Simulation summary

Formula; Space group; System; Functional; Result
rubidium potassium bismuth oxide (Rb2KBi3O9); #123; (201) face; r2SCAN; E_surf 0.78 J/m²
Y5ZnSe4; I4/m; -; r2SCAN; formation energy from the elements -1.73 eV atom⁻¹